Formula & Space group & System & Functional & Remark & Result \\
\hline
gaseous Ir(acac)(chd) & - & name: (acetylacetonato)(1,3-cyclohexadiene)iridium & r2SCAN-D4//ωB97X-D3(BJ) & not checked against measurements & vertical ionisation energy (VIE) 6.98 eV; adiabatic ionisation energy 6.78 eV; AEA 0.29 eV; vertical detachment energy (VDE) of the anion 0.44 eV \\
orthorhombic Pca2₁ ZrO2 & - & (001) thin film, -3% biaxial misfit strain, collective polarization reversal with the roles of the polar and spacer layers interchanged & r2SCAN+rVV10 & - & mean displacement of the anion sublattice relative to the cation sublattice 0.630 angstrom; effective charge of an anion over its travel -2.08 e \\
non-crystalline Ga2O3 & - & Ga atom (bonded to 5 O at 1.89 to 1.99 Å), quenched sample no. 3, free of defects & r2SCAN with semicore states & such values missed their lab check; a learned potential made the glass & ⁷¹Ga quadrupolar coupling constant C_Q 31.6 MHz \\
neutral Mo atom interacting with a neutral Ag atom in vacuum & - & lowest electronic state identified & scalar-relativistic r2SCAN & - & ε_HOMO(R = 2.2 Å) -4.49 eV; ε_HOMO(R = 2.4 Å) -4.65 eV \\
gas-phase protolysis Ru(C2H5)Cp(CO)2 + CH3CH(CH3)OH → Ru(CH3CH(CH3)O)Cp(CO)2 + C2H6 & - & - & ωB97X-D3(BJ) & - & S(TS) − S(separated reactants) at 298 K and 1 bar on the singlet spin surface -190.4 J/(mol K); zero-point energy correction to the activation enthalpy from separated reactants (singlet pathway) -10.1 kJ mol⁻¹ \\
hydroxylated monoclinic HfO2(-111), with 2.3 terminal OH and 2.3 bridging OH per nm² & - & Hf atom (in Br2HHfO; bonded to O and 2 Br, and to 3 O of the surface) of the adsorbed product of the step O-HfBr3* + H2O → O-HfBr2(OH)* + HBr (earlier: HfBr4 binds at O-H and loses Br as HBr), coverage 0.76 per nm² & HSE06 ΔSCF on r2SCAN+rVV10 geometries & its lab check passed, but had no case like this; the product may have lower forms; less sure for a transition metal in a compound & Hf 4f7/2 BE shift from the substrate signal 0.50 eV \\
perovskite SrTiO3 supercell of 4 formula units with 2 Sr replaced by Gd and another 1 Sr removed & - & cell relaxed to zero stress, most favorable configuration found, in space group Pm, pseudocubic coordinate system with a ≤ b ≤ c & LDA & not checked against measurements & cell parameter a 3.761 angstrom; b-axis length 3.789 angstrom; c lattice parameter 3.823 angstrom; unit-cell volume per formula unit (V/Z) 54.47 Å³; mean metal–anion–metal bridging angle between octahedra 154.6 degrees; max. cell-angle deviation from 90° 1.0 degrees \\
amorphous InGaZnO4 of low density (4.75 g/cm³) & - & nearest metal to an H on metal at an O vacancy holding one H (charge -1; with two electrons trapped on metals) & HSE06 ΔSCF on r2SCAN geometries & not checked against measurements; a learned potential made the glass; without the cell's charged background, about 0.2 eV higher per unit of positive charge; most sites may ionize in a larger cell; some sites include a lasting rearrangement of the glass; most sites are probably less stable than at charge +1 & ΔE_B(Ga 2p) relative to the Ga average in the defect-free film (mean of 16 sites where the atom is Ga) -0.15 eV; Ga 2p binding energy minus its mean value in the defect-free film (minimum over 16 Ga sites) -0.64 eV; Ga 2p core-level binding energy shift relative to the Ga average in the defect-free film (maximum over 16 sites where the atom is Ga) 0.65 eV \\
diamond cubic Si & Fd-3m & Ir on Si's site, in the growth that favours it most, with chemical potentials relative to the elements of -1.78 eV for Ir and 0 eV for Si & r2SCAN with HSE06 band edges & the defect may not keep this charge in a larger cell; not checked against measurements & formation energy at the VBM for charge state -2 5.05 eV \\
clean RuAl(110) surface & - & surface Al atom (bonded to 6 Ru and 2 Al, and to F of the adsorbate; 0.1 Å above the adsorbate-free surface's top heavy atom) beside reacted SF6 (split into F3S (on Ru), 2 × F (on Al and Ru) and F (on Al)), surface concentration Γ = 1.00 nm⁻² & r2SCAN ΔSCF on r2SCAN+rVV10 geometries & its lab check passed, but had no case like this; its calibration, in a metal, may not carry over; other products may be lower & Al 2p3/2 core-electron binding energy (CEBE) from E_F on a scale anchored to one measured line 72.26 eV \\
an isolated pair of neutral O and Pt atoms & - & lowest electronic state found, relative to the separate atoms & scalar-relativistic Hartree-Fock & not checked against measurements; lacks spin-orbit coupling, which matters here & potential energy of interaction with the atoms 1.4 Å apart 4.005 eV; potential energy of interaction with the atoms 1.5 Å apart 1.431 eV \\
amorphous Si3N4 with 4.3 NH2 and 4.3 NH per nm² & - & reaction N-H* + Ru(EtCp)(dmpd) → N-Ru(EtCp)* + Hdmpd (Ru(EtCp)(dmpd) = (2,4-dimethylpentadienyl)(ethylcyclopentadienyl)ruthenium), 1.16 nm² cell & r2SCAN+rVV10 & not checked against measurements; its edge-sharing tetrahedra may be unusually reactive; one patch of a glass that a learned potential made; the slab has a lower form & reaction energy from the separated reactants to the adsorbed products -0.27 eV; reaction energy including product desorption, relative to the separated reactants 1.67 eV; ΔE_des (gaseous product) 1.94 eV \\